| Formula | Functional | Formation enthalpy [eV atom⁻¹] |
|---|---|---|
| clinopyroxene NaGe2VO6 | r2SCAN+rVV10 | -2.14 |